Calculated properties

Calculations on C_N at the 180° domain wall parallel to (10-10) in hexagonal wurtzite AlN (defect of charge -1 at the zigzag IDB*, one per 92 Å² of wall, crystal biaxially strained by -2% in the basal plane) with r2SCAN+rVV10 yield a shortest C bond length at the most stable site at the domain wall of 1.85 Å, a Bader partial charge of the carbon atom at its most favorable site at the domain wall of -3.11 e, a smallest C bond length, lower-energy domain of 1.86 Å and a QTAIM (Bader) net charge of C in its favored domain of -3.10 e.